Computed values

We ran DFT-PBEsol on Ge4S5TeSe2 [Cm, No. 8] and found that its formation enthalpy is -0.19 eV/atom.

When NaCuH2S2 [Pccm, No. 49] is calculated with PET-OMat-S (machine-learned potential), the formation enthalpy is -0.38 eV/atom.

We ran SevenNet-0 (machine-learned potential) on rhombohedral LaGaO3 [R-3c] and found that its formation enthalpy is -2.71 eV/atom.

When TiSi5N8 [I-4] is calculated with DFT-PBE, the formation enthalpy is -0.99 eV/atom.

We ran revPBE on In3PAs2 [Imm2, No. 44] (remark: doubtful: it includes the strain energy of another functional's geometry) and found that its formation enthalpy is -0.25 eV/atom.

We ran rev-vdW-DF2 on WVS2Se2 [P3m1, No. 156] and found that its formation enthalpy is -0.82 eV/atom.

When TaSiC2 [R3m, No. 160] is calculated with PET-OMAD-S (machine-learned potential), the formation enthalpy is 0.07 eV/atom.

We ran PET-OMat-S (machine-learned potential) on Mo5S4Se6 [P-3m1] (remark: doubtful: it includes the strain energy of another functional's geometry) and found that its formation enthalpy is -0.50 eV/atom.

We ran PET-OMat-S (machine-learned potential) on Hf2Ta3N5 [R-3m, No. 166] and found that its formation enthalpy is -1.27 eV/atom.

We ran DFT-PBEsol on Cu2GaBS4 [I-4] and found that its formation enthalpy is -0.52 eV/atom.

When AgSe [Cccm, No. 66] is calculated with DFT (LDA), the formation enthalpy is 0.03 eV/atom.

When CdPb6Se2Te5 [R3m, No. 160] is calculated with DFT (LDA), the formation enthalpy is -0.18 eV/atom.